According to HSE06, AlHfIrMg (space group F-43m, cubic) has an a of 6.382 angstrom, a ρ of 10.78 g/cm3, an average distance from each atom to its closest neighbor of 2.763 angstrom and a mean interatomic distance between hafnium and its 8 nearest neighbouring atoms of 2.764 angstrom.
At the PBEsol level, Ir2CoAl3 (space group P-3m1) shows a heat of formation of -0.82 eV/atom.